Computed values

In3Ga2BAs6 (P3m1) | r²SCAN | lattice constant a 4.076 Å | lattice constant c 20.15 Å | density 5.408 g/cm³ | mean distance to the nearest neighbour 2.424 Å
Mg2Zn3S4Se (I-4m2) | PBEsol | lattice constant a 3.894 Å | lattice constant c 27.84 Å | density 3.554 g/cm³ | mean distance to the nearest neighbour 2.377 Å
Sr4CuAg3Zn2 (Cm), -1% biaxial strain in the (001) plane | r²SCAN | lattice constant a 7.566 Å | lattice constant b 9.558 Å | lattice constant c 7.643 Å | density 5.490 g/cm³ | mean distance to the nearest neighbour 2.832 Å | shortest distance from Sr to its first shell of neighbours 3.191 Å
Sn7S2Se2Te3 (R-3m), (0001)-plane biaxial strain: -2.4% | r²SCAN | lattice constant a 4.224 Å | lattice constant c 75.62 Å | density 6.122 g/cm³ | mean distance to the nearest neighbour 2.998 Å | shortest distance from S to its first shell of neighbours 2.920 Å | longest distance from S to its first shell of neighbours 2.922 Å